DFT results

[PBEsol ΔSCF on r2SCAN+rVV10 geometries] bare Mo(110) slab, surface Mo atom (bonded to 10 Mo, and to F of the adsorbate; 0.1 Å above the adsorbate-free surface's top heavy atom; one of 3 alike) beside intact adsorbed HfF4, adsorbate coverage of 0.89 per nm² (remark: its lab check passed, but had no case like this): Mo 3d5/2 core-level binding energy relative to EF (calibrated against one experimental peak) = 227.96 eV, Mo 3d5/2 CLS relative to the substrate component = 0.06 eV
[HSE06-D3(BJ)//r2SCAN+rVV10] amorphous InGaZnO4 with 6.9 OH per nm², reaction O-WF5* + H2O → O-WF4(OH)* + HF (co-reactant's ligand exchange; following O-H* + WF6 → O-WF5* + HF; the grafted W is bonded to one O and one OH of the surface), 1.16 nm² cell (remark: not checked against measurements; one patch of a glass that a learned potential made): E_ads before reaction (negative = bound) = -0.82 eV, net reaction energy including product desorption, from separated reactants to separated products = -0.05 eV, reaction energy ΔE, separated reactants → adsorbed products (before desorption) = -0.42 eV, energy needed to release the adsorbed product into the gas phase = 0.36 eV
[RPBE ΔSCF on r2SCAN+rVV10 geometries] bare Ir(111) slab, surface Ir atom (bonded to 9 Ir, and to Si of the adsorbate; 0.1 Å above the adsorbate-free surface's top heavy atom) beside reacted SiH3 (split into SiH (on Ir) and 2 × H (on Ir)), adsorbate coverage of 0.98 per nm² (remark: its lab check passed, but had no case like this; other products may be lower): Ir 4f7/2 core-level binding energy relative to EF (calibrated against one experimental peak) = 60.44 eV, Ir 4f7/2 CLS relative to the substrate component = -0.37 eV
[RPBE on rescaled rev-vdW-DF2 geometries] one carbon atom incorporated on the cobalt sublattice of CoSi2 at 1.9 Å below the Co/Si-terminated (110) face (remark: the same calculation in rev-vdW-DF2 missed its lab check on pure metals): substitutional defect formation energy E_f (μ_C from gas-phase CH4 minus 2 H2, μ_Co from the ferromagnetic elemental solid) = 4.18 eV, seg. energy (ref. like site at depth 3.8 Å, negative favors this site) = -0.36 eV
[HSE06-D3(BJ)//r2SCAN+rVV10] methylated amorphous SiO2 with 2.8 Si-CH3/nm² and 1.4 OH/nm² (model of SiOCH), reaction O-H* + Ru(EtCp)2 → O-Ru(EtCp)* + EtCpH (Ru(EtCp)2 = bis(ethylcyclopentadienyl)ruthenium) at a full inhibitor layer of acetic acid (bound by AcOH + OH* → C2H3O2* + H2O; 0.7 per nm²), 1.45 nm² supercell (remark: not checked against measurements; one patch of a glass that a learned potential made; the slab may have a lower form): ETS relative to the separated reactants = 1.83 eV, Ea from the adsorbed state = 2.63 eV, ΔETS, inhibited minus uninhibited surface, each at its best site = 0.59 eV, ΔE, separated reactants → adsorbed products = 1.12 eV, net reaction energy with reactants and products at infinite separation = 2.48 eV
[PBEsol ΔSCF on r2SCAN+rVV10 geometries] pristine (-111) facet of m-HfO2, surface Hf atom (bonded to 6 O, and to C of the adsorbate; 0.8 Å below the adsorbate-free surface's top heavy atom) beside intact adsorbed AlEt3, adsorbate coverage of 0.76 per nm² (remark: its lab check passed, but had no case like this; less sure for a transition metal in a compound): Hf 4f7/2 CLS relative to the substrate component = 0.02 eV
[B3LYP-D4/C-PCM with no outer waters] MoF5(OH)²⁻ ion in water solution, triplet state, octahedral geometry: largest harmonic vibrational wave number ν̃ = 3744 cm^-1
[ωB97M-V/SMD//B3LYP-D4] the aqueous cleavage of the Si-N bond of Si(OSiH3)3-NHSiH3 (a cluster model of silicon oxynitride) by HF2⁻, 3 further explicit waters, etchant at 1 mol/L, associative path (remark: this method missed its lab check; ωB97M-V's Si-N barriers are far below those from measured etch rates): Gibbs free energy of activation ΔG‡ at 25 °C for the greatest climb from the reactants or any previously reached minimum = 45.3 kJ/mol, log10 of the pseudo-first-order Eyring rate constant per bond in s⁻¹ at 25 °C and 1 mol/L etchant = 4.9, log10 k_Eyring (second order, per bond, k in L mol⁻¹ s⁻¹, dilute limit, 25 °C) = 4.9
[transition-state theory on RPBE//r2SCAN+rVV10] strained Si(001)-2x1:H (−1.5% in-plane, negative for compression), reaction H* + H* → H2(g) (recombinative desorption) at neighbouring atoms of two dimers in one row (Si-H and Si-H), 2.29 nm² surface cell (remark: r2SCAN+rVV10 missed its lab check on barriers): log10 of k in 1/s for the activated step at a temperature of 400 °C = -1.5, log10 of k in 1/s for the activated step at a temperature of 600 °C = 2.1, log10 of k in 1/s for the activated step at a temperature of 800 °C = 4.4, log10 of k in 1/s for the activated step at a temperature of 1000 °C = 6.0
[RPBE-D3//r2SCAN+rVV10] SiI4 adsorbed on bare α-Al2O3(0001), coverage 0.73 per nm², reacted: split into SiI3 (on Al and O) and I (on Al), 1 I-Si bond opened (remark: not checked against measurements; other products may be lower): energy of reactive adsorption from the gas phase, negative for exothermic adsorption = -3.12 eV
[r2SCAN ΔSCF] amorphous In-Ga-Zn-O (In:Ga:Zn = 1:4:1), O atom (of a hydroxyl; neighbours Ga at 1.86 Å (which has 4 O), Zn at 2.02 Å (5 O); H at 0.969 Å; 0.97 Å from the defect) at interstitial H (charge +1; as a hydroxyl; nearest metals Ga at 2.3 Å, Zn at 2.5 Å, Ga at 2.5 Å, Ga at 2.5 Å and Zn at 2.8 Å) (remark: a learned potential made the glass; without the cell's charged background, about 0.2 eV higher per unit of positive charge): O 1s core-level shift (CLS) from the mean O binding energy in the pristine film = 1.41 eV
[harmonic transition-state theory on RPBE//rev-vdW-DF2] RuH(PF2)2(PF3)2* fragmentation step giving RuH(PF2)(PF3)2* + PF2* on an Ru(0001) slab (remark: a bond is so stretched that an adsorbate may be little more than its pieces; the saddle has no imaginary mode on a rigid slab; the path may not begin at the reactant's pose): log10 k_fwd (s⁻¹) at 200 °C = 11.1, log10 k_fwd (s⁻¹) at 300 °C = 11.3, log10 k_fwd (s⁻¹) at 400 °C = 11.5
[harmonic transition-state theory on optB88-vdW//rev-vdW-DF2] reaction Mo(C6H6)2* → Mo(cyclo[CCHCHCHCHCH])(C6H6)* + H* on Si-terminated hexagonal MoSi2(10-11) (remark: the same calculation in rev-vdW-DF2 missed its lab check on barriers): log10 k_fwd (s⁻¹) at 200 °C = 0.4, log10 k_fwd (s⁻¹) at 300 °C = 2.5, log10 k_fwd (s⁻¹) at 400 °C = 3.9, log10 of the reverse reaction rate per site in s⁻¹ at unit coverages and 300 °C = -11.4, log₁₀ of the surface reaction probability per collision from the gas phase at 300 °C = -2.7
[r2SCAN+rVV10] C (space group P63/mmc), graphitic phase, sheared on the (0001) plane in the [1-100] direction, remaining stresses zero: lowest phonon frequency on a small supercell's q-grid at shear strain γ = 6.1% (zone-center acoustic modes omitted, negative for an unstable mode) = 1.17 THz
[r2SCAN ΔSCF] amorphous In-Ga-Zn-O (In:Ga:Zn = 3:1:2), O atom (neighbours Zn at 1.83 Å (which has 3 O), In at 2.09 Å (5 O), In at 2.11 Å (6 O); 2.98 Å from the defect) at an O vacancy (charge +2; the missing O was bonded to 2 In and 2 Zn; nearest metals Zn at 1.9 Å, In at 2.2 Å, In at 2.3 Å, Zn at 2.5 Å and In at 3.6 Å) (remark: not checked against measurements; a learned potential made the glass; without the cell's charged background, about 0.2 eV higher per unit of positive charge): O 1s core-level shift (CLS) from the mean O binding energy in the pristine film = 0.17 eV